First-principles data

Crystal & Space group & Functional & Remark & Formation energy [eV per atom] \\
\hline
Ga$_2$PAs & R$\bar{3}$m & SCAN+rVV10 & - & -0.2 \\
NiAg$_5$ & Cmmm & r²SCAN & - & 0.1 \\
BaSrCaFeS$_6$ & P4$_2$/mmc & r²SCAN & doubtful: it includes the strain energy of another functional's geometry & -1.3 \\
Ba$_4$BiO$_6$ & R$\bar{3}$c & optPBE-vdW & doubtful: it includes the strain energy of another functional's geometry & -2.4 \\
Ca$_3$OTe$_2$ & P$\bar{3}$m1 & PBEsol & - & -1.8 \\
Rh$_4$PdNi & Amm2 & PBEsol & - & 0.1 \\
trirutile copper(II) tantalate & - & HSE06 & doubtful: it includes the strain energy of another functional's geometry & -2.4 \\
PbLaN & P4/nmm & r²SCAN & - & -0.9 \\
AgAlTiSe$_4$ & I$\bar{4}$ & PBEsol & - & -0.7 \\
NiAgSn6 & R-3 & PET-OMat-S (machine-learned potential) & - & 0.0 \\
HfZrSiO$_6$ & I4mm & MS-B86bl & doubtful: it includes the strain energy of another functional's geometry & -2.5 \\
CaCu$_2$Al & P6$_3$/mmc & PBEsol & - & -0.2 \\
GaAlPSb & Pmc2$_1$ & PET-OMat-S (machine-learned potential) & - & -0.3 \\
KBaMo6Se6 & P-6 & PBEsol & - & -0.8 \\
W6NiGa & Pm-3 & HSE06 & doubtful: it includes the strain energy of another functional's geometry & 0.2 \\
KIrS$_2$ & P6$_3$/mmc & r²SCAN & - & -0.9 \\
La$_2$Ir$_3$Pd$_4$ & Fmmm & PBEsol & - & -0.5 \\
Nb$_3$S$_2$Te$_4$ & P3m1 & HSE06 & doubtful: it includes the strain energy of another functional's geometry & -0.7 \\
Ti$_6$Al$_2$O & Fm$\bar{3}$m & MS-B86bl & - & -0.8 \\
Cr2P & Fm-3m & OFR2 & - & -0.1 \\
MoW$_2$C & Cmcm & PET-OMat-S (machine-learned potential) & - & 0.1 \\
Zr2Rh4NiIr & Cmmm & r²SCAN & - & -0.7 \\
Sr$_2$SeI$_2$ & R$\bar{3}$m & SevenNet-0+D3(BJ) (machine-learned potential) & - & -2.1 \\
HfSeH$_2$ & R3m & HSE06 & - & -0.9 \\
MoNi$_7$ & Fm$\bar{3}$m & PBEsol & - & 0.0 \\
Bi$_2$Sb$_2$Se$_3$Te$_3$ & Pm & MACE-MPA-0 (machine-learned potential) & - & 0.0 \\
NiPd3 & Cmmm & HSE06 & - & -0.2 \\
SbGaS$_2$Se & Cmc2$_1$ & r²SCAN+D3(BJ) & - & -0.5 \\
Zr$_8$Ir$_5$RhFe$_2$ & Cm & PET-OMat-S (machine-learned potential) & - & -0.7 \\
Ca$_2$IrNi$_3$P$_4$ & P$\bar{4}$m2 & PBEsol & - & -0.9 \\
TaTiCo$_3$Cu & R3m & HSE06 & doubtful: the cells may be in different spin or electronic states, so their differences needn't come from the stated change & 0.3 \\
CoPtAgAl$_3$ & I4/mmm & HSE06 & doubtful: it includes the strain energy of another functional's geometry & -0.6 \\